Calculated properties

| Compound | Symmetry | Case | Theory | Remark | Substitution energy [eV] |
|---|---|---|---|---|---|
| KNaLaNbO₅ | #129 | Ru_Nb center, 1 in every 4 substituted | PBEsol | doubtful: the cell isn't fully relaxed | 7.33 |
| Ni2GaSi | P4/mmm | Zn substituting for Ni, 1 in 16 | SOGGA | doubtful: it includes the strain energy of another functional's geometry | 2.24 |
| Pb₇S₄Se₃ | #12 | P_Se center (site 2 of 2), 1 in every 9 substituted | r2SCAN | - | 2.03 |
| NiZnAl₄ | #70 | Si_Al center, 1 in every 16 substituted | SevenNet-0 (machine-learned potential) | - | 0.23 |
| Y2Sc5AlN8 | C2/m | C substituting for N (next to 4 Sc and 2 Y), 1 in 16 | HSE06 | doubtful: it includes the strain energy of another functional's geometry | 4.19 |
| BaAuAl₂Ge | #107 | Sb_Ge center, 1 in every 5 substituted | PET-OMat-S (machine-learned potential) | - | -0.06 |
| PtZn₃ | #59 | Au_Pt center, 1 in every 8 substituted | HSE06 | - | 1.15 |
| A15 Nb₃Bi | - | Sb_Bi center, 1 in every 8 substituted | LDA | doubtful: it includes the strain energy of another functional's geometry | -1.22 |